DFT results

We ran DFT (r2SCAN) on CaAg2Ge in P4/nmm and found that its free-carrier plasma frequency is 1.02 eV, its v_F,rms is 3.75 ×10⁵ m/s, its ρ·λ is 237 ×10⁻¹⁶ Ω m², its smallest principal plasma frequency is 0.45 eV, its largest principal value of ω_p is 1.21 eV and its ρ × λ (best axis) is 178 ×10⁻¹⁶ Ω m².